DFT results

| Compound | Space group | Theory | Formation enthalpy [eV per atom] | experiment |
|---|---|---|---|---|
| LAO | P21/m | r²SCAN | -3.58 | LaAlO3 (perovskite, R-3c): formation enthalpy = -1801.6 kJ/mol (298 K) |